DFT results

* rutile-type VF2(001) slab, 8.1 Å thick film: PW91 (remark: doubtful: it includes the strain energy of another functional's geometry) surface energy 1.00 J/m²
* AlN in F-43m, (110) surface, 6.2 Å film: SevenNet-l3i5 (machine-learned potential) surface energy 2.23 J/m²
* trigonal AgCu2(10-10) slab in No. 164, 11.7 Å thick film: PBEsol+D3(BJ) (remark: doubtful: it includes the strain energy of another functional's geometry) surface energy 2.05 J/m²
* orthorhombic CsAgCl2(001) slab, 11.6 Å thick film: RPBE+D3(BJ) (remark: doubtful: it includes the strain energy of another functional's geometry) surface energy 0.47 J/m²
* tetragonal ordered Sn0.5Si0.5(100) slab in No. 119, 13.4 Å thick film: SevenNet-0 (machine-learned potential) surface energy 0.26 J/m²
* Ge2SiC3 in Cm, (010) surface, 9.6 Å film: LDA (remark: doubtful: it includes the strain energy of another functional's geometry) surface energy 1.58 J/m²
* BaGa2As2 in P21/c, (010) surface, 5.1 Å film: PBE surface energy 0.58 J/m²
* HfZrTiN3 in Imm2, (010) surface, 4.5 Å film: LDA (remark: doubtful: it includes the strain energy of another functional's geometry) surface energy 1.97 J/m²
* rhombohedral Cd5SSe2Te2(11-20) slab in No. 160, 8.9 Å thick film: PBE+D3 (remark: doubtful: it includes the strain energy of another functional's geometry) surface energy 0.36 J/m²
* tetragonal ordered In0.5Ga0.5Se(110) slab in No. 123, 5.7 Å thick film: PBEsol+D3(BJ) (remark: doubtful: it includes the strain energy of another functional's geometry) surface energy 0.51 J/m²
* wurtzite GaN(10-10) slab in No. 186, 8.3 Å thick film: SevenNet-l3i5 (machine-learned potential) surface energy 1.52 J/m²
* Ti4NbRu5 in P4/m, (101) surface, 8.4 Å film: PBEsol surface energy 3.06 J/m²